Y$_2$Pd$_2$O$_5$ (space group P4$_2$/m)
functional: r2SCAN meta-GGA
mean electron mass: 1.47 m_e

Ta$_2$TiCo$_9$ (space group P$\bar{3}$m1), +1.5% biaxial strain in the (0001) plane
functional: r2SCAN meta-GGA
lattice constant a: 5.141 Å
lattice constant c: 6.154 Å
density: 11.08 g/cm³
mean distance to the nearest neighbour: 2.520 Å
shortest distance from Co to its first shell of neighbours: 2.513 Å
longest distance from Co to its first shell of neighbours: 2.589 Å